DFT results

crystal  functional  remark  result
Zn$_{0.875}$Mg$_{0.125}$Se$_{0.6875}$Te$_{0.3125}$/AlP$_{1-x}$Sb$_x$ (x = 0.75) interface on a (110) InP substrate  HSE06 + SOC  this method failed a lab check: barrier for electrons  conduction band offset (AlP$_{0.25}$Sb$_{0.75}$ relative to Zn$_{0.875}$Mg$_{0.125}$Se$_{0.6875}$Te$_{0.3125}$) 0.191 eV
NiSi$_2$(110) [Fm-3m] with a HfSiO$_4$(101) [I4$_1$/amd] overlayer  r2SCAN+rVV10  this method missed its lab check  out-of-plane high-frequency dielectric constant of the film 3.77